Simulation summary

[PBE0-D3(BJ)//ωB97X-D3(BJ)] gas-phase dissociation SiEtCl2 → SiCl2 + C2H5 (remark: not checked against measurements): bond dissociation energy at 0 K = 2.00 eV
[HSE06 on r2SCAN geometries] amorphous In-Ga-Zn oxide (In:Ga:Zn = 10:1:1), O atom (bonded to 3 In; 3.14 Å from the defect) at an O vacancy (charge +2; the missing O was bonded to 3 In; nearest metals In at 1.7 Å, In at 2.3 Å, In at 2.4 Å, In at 3.1 Å and In at 3.3 Å) (remark: such values missed their lab check; a learned potential made the glass; includes a lasting rearrangement of the glass): quadrupole coupling C_Q of ¹⁷O = 4.17 MHz
[ωB97M-V with measured sublimation enthalpies] reaction Ir(CH2CHCH2)(CO)3(g) + 1/2 H2(g) → Ir(s) + CH3CHCH2(g) + 3 CO(g) (remark: this method missed its lab check): reaction enthalpy at 298 K = 0.50 eV
[r2SCAN+rVV10] a free-standing (110) film of 6 cation layers cut from tetragonal (P42/nmc) HfO2, indexed on a 3.6 × 3.6 × 5.2 Å cell, with 2 NH3 taken up on each face per 26 Å² cell (remark: not checked against measurements; the film left that phase as it relaxed, and what it became depends on the search; the phase may yet survive in DFT): spacing between cation layers 1 and 2 (counted from the surface, mean of both faces) = 2.626 Å, spacing between cation layers 2 and 3 (counted from the surface, mean of both faces) = 2.636 Å, spacing between cation layers 3 and 4 (counted from the surface, mean of both faces) = 2.632 Å
[DD-r2SCAN] zinc-blende ZnSe, H–H complex (Hᵢ–Hᵢ), lowest formation energy configuration for each q (remark: not checked against measurements): relaxation volume (charge 0) = 6.6 Å³, slope of the formation energy with tensile biaxial strain in the (001) plane (charge 0, minimum over orientations) = -29 meV/%, slope of the formation energy with tensile biaxial strain in the (001) plane (charge 0, maximum over orientations) = -19 meV/%, slope of the formation energy with tensile strain under uniaxial stress along [110] (charge 0, minimum over orientations) = -15 meV/%, slope of the formation energy with tensile strain under uniaxial stress along [110] (charge 0, maximum over orientations) = -10 meV/%
[transition-state theory on ωB97M-V//r2SCAN+rVV10] 2×1 reconstruction of Si(100) with one NH₂ and one H coadsorbed on each dimer and NH₂ at the same end of every dimer in a row, butanethiol adsorbed, lateral cell area: 1.18 nm² (remark: not checked against measurements): Arrhenius activation energy of molecular desorption (250 °C) = 0.47 eV, log10 of the rate constant of molecular desorption in s⁻¹ (150 °C) = 10.9, log10 of the rate constant of molecular desorption in s⁻¹ (250 °C) = 12.0, log10 of the rate constant of molecular desorption in s⁻¹ (350 °C) = 12.7
[PBE0-D3(BJ)//ωB97X-D3(BJ)] the gas-phase dissociative ionization e⁻ + CH3CHF2 → CH3CF2⁺ + H + 2 e⁻, parent molecule: 1,1-difluoroethane: thermochemical threshold energy at 0 K = 11.84 eV
[PBE0-D3(BJ)//ωB97X-D3(BJ)] gas-phase dissociation PhNO2 → C6H4NO2 (SMILES O=[N+]([O-])c1[c]cccc1) + H, parent molecule: nitrobenzene (remark: not checked against measurements): bond dissociation energy at 0 K = 4.78 eV
[LAK on r2SCAN geometries] amorphous In2O3, O atom (bonded to 3 In; 3.60 Å from the defect) at interstitial H (charge +1; as a hydroxyl; nearest metals In at 2.5 Å, In at 2.6 Å, In at 2.7 Å, In at 2.7 Å and In at 2.7 Å) (remark: such values missed their lab check; a learned potential made the glass): quadrupole coupling C_Q of ¹⁷O = 4.39 MHz
[r2SCAN (VASP)] Ge (germanium) (Fd3̄m, cubic), Ge-site As at the (111) ESF, charge state 0, carrier included as in heavily doped material, relative to the bulk site (remark: not checked against measurements): site energy (1.2 Å from the fault's middle, in cubic stacking) = -0.004 eV, site energy (2.0 Å from the fault's middle, in hexagonal stacking) = -0.025 eV, site energy (4.5 Å from the fault's middle, in hexagonal stacking) = -0.036 eV, site energy (5.3 Å from the fault's middle, in cubic stacking) = -0.032 eV, site energy (8.6 Å from the fault's middle, in cubic stacking) = 0.002 eV
[transition-state theory on rev-vdW-DF2//r2SCAN+rVV10] bare Mo(110) surface, reaction Hf(NMe2)4 → C8H23HfN4* + H* (by C-H scission; Hf(NMe2)4 = tetrakis(dimethylamido)hafnium) at a full inhibitor layer of acetylacetone (enol) (bound by Hacac → C5H7O2* + ½ H2; 3.3 per nm²), surface cell area 1.54 nm², p = 10 Pa (remark: not checked against measurements; a product has no bond to the surface, and might desorb; assumes that the H is carried off; with estimated vibrations): log10 of the net rate per site in s⁻¹, ignoring competing reactions (150 °C) = -25.2, log10 of the net rate per site in s⁻¹, ignoring competing reactions (250 °C) = -21.6, log10 of the net rate per site in s⁻¹, ignoring competing reactions (350 °C) = -19.1
[r2SCAN+rVV10] amorphous Ta2O5, reaction Ta-O + H2O → Ta-OH + H-O of one molecule with one Ta-O bond, at one 1.92 Å bond picked for a low product, with the attacked Ta bonded to 6 O, and the leaving O to 2 Ta at an angle of 143° to the bond (remark: this method missed its lab check on reaction energies; a learned potential made the glass; other bonds change too; the search is unsure in glasses with a metal; the attacked bond doesn't fully break): reaction energy (from the free gas and the empty glass, negative if favourable) = -1.36 eV
[PBE0-D3(BJ)//ωB97X-D3(BJ)] electron attachment to an isolated Fe(NO)₂ molecule with dissociation into neutral Fe(NO) and the NO⁻ anion (remark: not checked against measurements; a ground state's spin is unsure): thermochemical threshold energy at 0 K = 2.25 eV
[ωB97M-V/C-PCM//B3LYP-D4 with no outer waters] ligand exchange reaction [MnCl(H₂O)₅]⁺ + Cl⁻ → [MnCl₂(H₂O)₄] + H₂O in water (remark: the same calculation in ωB97M-V/SMD missed its lab check): log10 of the binding constant at 25 °C = 5.0
[RPBE//rev-vdW-DF2] reaction Ni(dmap)* → Ni* + dmap* on Si-terminated NiSi2(111), dmap: 1-dimethylamino-2-propoxide (remark: this method puts whole depositions too far uphill): reaction energy (each species adsorbed separately) = 0.20 eV
[DFT-HSE06] quartz (silica) (P3₂21, trigonal), F–F complex (F_O–F_O), charge +1, spin 1/2, about C1 symmetry, nucleus: Si with 3 O at 1.59 to 1.60 Å, with the most spin (remark: this charge is never the stable one): net spin on the atom (in its Voronoi cell) = 0.405 electrons, net s spin on the atom (in its PAW sphere) = 0.057 electrons, net p spin on the atom (in its PAW sphere) = 0.097 electrons, net d spin on the atom (in its PAW sphere) = 0.028 electrons
[r2SCAN+rVV10] amorphous InGaZnO₄ with 6.9×10¹⁴ OH/cm², reaction SiMe3(NMe2) → SiMe3* + NMe2* (SiMe3(NMe2) = (dimethylamino)trimethylsilane), lateral cell area: 1.16 nm² (remark: one patch of a glass that a learned potential made; the slab has a lower form): Si-O distance at the transition state (a bond that the reaction forms) = 2.11 Å, N-Ga distance at the transition state (a bond that the reaction forms) = 2.00 Å, Si-N distance at the transition state (a bond that the reaction breaks) = 1.93 Å, lower bound on the transition state's imaginary frequency = 58 cm-1
[PBE0-D3(BJ)/SMD//B3LYP-D4] hydrolytic Si–N scission mediated by aqueous HF in a SiF₃-NHSiH₃ cluster representing silicon nitride, 3 extra explicit H2O, [etchant] = 1 M, associative pathway (remark: this method missed its lab check): Gibbs energy of the reactant complex relative to the separated reactants (25 °C) = 27.5 kJ/mol, Gibbs energy of the first intermediate relative to the separated reactants (adduct, 25 °C) = 23.4 kJ/mol, Gibbs energy of the second transition state relative to the separated reactants (4 H transfers, 25 °C) = 23.1 kJ/mol, Gibbs energy of the second intermediate relative to the separated reactants (adduct, 25 °C) = -7.3 kJ/mol, Gibbs energy of the product complex relative to the separated reactants (25 °C) = -33.0 kJ/mol
[r2SCAN+rVV10] amorphous phase of Si₃N₄, one He atom, most stable site in a single supercell, center 2.7 Å from the nearest unperturbed host atom, shortest guest–host distance d(He–N) = 2.72 Å (remark: not checked against measurements; a learned potential made the glass): solution energy (from the free gas, negative if bound) = 0.08 eV, zero-point correction to the solution energy = 0.04 eV
[CCSD(T)//ωB97X-D3(BJ)] dissociative electron ionisation of isolated CF₃OCF₃ (products: CF₃O, CF₃⁺, 2 e⁻), parent molecule: bis(trifluoromethyl) ether: thermochemical threshold energy at 0 K = 13.62 eV
[harmonic transition-state theory on rev-vdW-DF2] CHC(CF₃)O* + O* → CC(CF₃)O* + OH* on Rh(111) (remark: this method missed its lab check on barriers): log10 of the forward rate constant in s⁻¹ (200 °C, per site at unit coverages) = -0.5, log10 of the forward rate constant in s⁻¹ (300 °C, per site at unit coverages) = 1.9, log10 of the forward rate constant in s⁻¹ (400 °C, per site at unit coverages) = 3.6, log10 of the backward rate constant in s⁻¹ (300 °C, per site at unit coverages) = 3.7
[r2SCAN+rVV10//rev-vdW-DF2] COH adsorbed on Si-terminated MnP-type RhSi(011) (axes b < a < c) (remark: the same calculation in rev-vdW-DF2 missed its lab check): formation energy (against CH4(g), H2O(g) and H2(g)) = 2.78 eV
[r2SCAN+rVV10] polar orthorhombic (Pca2_1) Hf₀.₅Zr₀.₅O₂, Al on 12.5% of cation sites, Si on 6.25% of cation sites, compensating O vacancies on 3.12% of O sites, 0 GPa, Hf₁₃Zr₁₃Al₄Si₂O₆₂ quasirandom supercell, single configuration (remark: the polar phase is strongly distorted): mean Born effective charge of Al = 3.41 e, mean Born effective charge of Hf = 5.10 e, mean Born effective charge of Zr = 5.22 e, mean Born effective charge of Si = 3.85 e, mean Born effective charge of O = -2.51 e
[PBE0-D3(BJ)//ωB97X-D3(BJ)] electron-impact fragmentation of WO₂(NH₂) gas into the cation WO(NH₂)⁺ and the atomic anion O⁻ (remark: not checked against measurements; a ground state's spin is unsure): thermochemical threshold energy at 0 K = 13.62 eV
[HSE06-D3//r2SCAN+rVV10] GeH₄ on 4H-SiC(0001) terminated by one OH group per surface Si atom, undissociated, 1.02 molecules/nm² (remark: not checked against measurements; an idealized termination): adsorption energy (negative if bound) = -0.24 eV
[HSE06 ΔSCF] orthorhombic Hf0.5Zr0.5O2(100) on amorphous Al2O3, O atom (bonded to 2 Al at 1.87 to 1.93 Å, 1 Zr at 2.20 Å and 1 Hf at 2.22 Å; 0.4 Å into the orthorhombic Hf0.5Zr0.5O2 from the interface) in a stack (remark: atoms' shifts narrowly missed their lab check; one small model of the interface; the alloy is an ordered stand-in): core-level O 1s binding-energy shift (relative to the mean line inside the orthorhombic Hf0.5Zr0.5O2) = 0.51 eV
[rev-vdW-DF2] VAl₃ (vanadium trialuminide) (I4/mmm, tetragonal), (211) surface plane, outer planes as cut: V/Al/Al/Al at depths of 0.0/0.4/0.8/1.2 Å, axes: 3.8 × 3.8 × 8.3 Å (remark: not checked against measurements): work function = 4.11 eV
[ωB97M-V//ωB97X-D3(BJ)] electron-impact fragmentation of RuH₂(PF₃)₄ gas into the cation RuH(PF₃)₄⁺ and the atomic anion H⁻ (remark: not checked against measurements): thermochemical threshold energy at 0 K = 9.73 eV
[rev-vdW-DF2] the reaction Ru(cyclo[CCHCHCHCHCH])* → Ru* + cyclo[CCHCHCHCHCH]* on Ru/Si-terminated CsCl-type RuSi(110) (remark: this method missed its lab check): activation barrier from the adsorbed reactant = 1.20 eV
[RPBE//r2SCAN+rVV10] bare Cu(111) surface, reaction MoOF4 → MoOF3* + F*, lateral cell area: 0.88 nm² (remark: not checked against measurements): reaction energy (from the separated reactants to the adsorbed products, with the surface annealed) = 1.26 eV
[DFT-r2SCAN] amorphous In-Ga-Zn oxide (In:Ga:Zn = 5:1:6), H atom (neighbours In at 1.85 Å (which has 5 O), In at 2.13 Å (5 O); nearest O at 2.71 and 2.74 Å) at an O vacancy holding one H (charge +1; as H on metal; the missing O was bonded to 3 In; nearest metals In at 2.1 Å, In at 2.3 Å, In at 2.6 Å, In at 2.9 Å and In at 3.3 Å) (remark: such values missed their lab check, which had only other elements; a learned potential made the glass): quadrupole coupling C_Q of ²H = 0.052 MHz, field-gradient asymmetry η = 0.10
[DFT (LDA)] zincblende AlN with 66.7% Sc cation substitution, 0 GPa, Sc₃₂Al₁₆N₄₈ quasirandom supercell, single configuration (remark: the same calculation in HSE06 missed its lab check): computed band gap (counting any defect levels) = 2.37 eV